Rh1 Sn1 Sr1 in C2/m
functional: DFT (r2SCAN)
optical reflectivity R at 450 nm: 45 %
optical reflectivity R at 550 nm: 53 %
optical reflectivity R at 633 nm: 58 %
optical reflectivity R at 650 nm: 58 %

Cu1 In1 Ni1 Pt1 in F-43m
functional: DFT (r2SCAN)
optical reflectivity R at 450 nm: 51 %
optical reflectivity R at 550 nm: 59 %
optical reflectivity R at 633 nm: 59 %
optical reflectivity R at 650 nm: 59 %

Cd2 In1 Li2 Pd2 Sn1 in P-4m2
functional: DFT (r2SCAN)
optical reflectivity R at 450 nm: 57 %
optical reflectivity R at 550 nm: 46 %
optical reflectivity R at 633 nm: 51 %
optical reflectivity R at 650 nm: 55 %

Ga4 Mg1 Sr2 Zn3 in P-4m2
functional: DFT (r2SCAN)
optical reflectivity R at 450 nm: 54 %
optical reflectivity R at 550 nm: 54 %
optical reflectivity R at 633 nm: 53 %
optical reflectivity R at 650 nm: 56 %